DFT results

With PET-OMAD-S (machine-learned potential), we obtain for Mo3InTe3 (P63/m) (-1% uniaxial strain along [11-20]) (remark: without LO-TO splitting) a maximum zone-center phonon frequency (no LO-TO splitting) of 267 cm⁻¹. With GGA-PBEsol, we obtain for orthorhombic ordered Mg$_{0.5}$Zn$_{0.5}$O (Pmmn) (biaxial ε$_∥$ = +2%, (010) plane) (remark: without LO-TO splitting) a maximum zone-center phonon frequency (no LO-TO splitting) of 526 cm⁻¹. With PET-OMat-S (machine-learned potential), we obtain for Sr2FeI6 (Fm-3m) (remark: without LO-TO splitting) a maximum zone-center phonon frequency (no LO-TO splitting) of 228 cm⁻¹. With CHGNet 0.3.0 (machine-learned potential), we obtain for a nanosheet of ordered GaSe$_{0.5}$S$_{0.5}$ (isotropic in-plane strain of +2%) (remark: without LO-TO splitting) a maximum zone-center phonon frequency (no LO-TO splitting) of 207 cm⁻¹.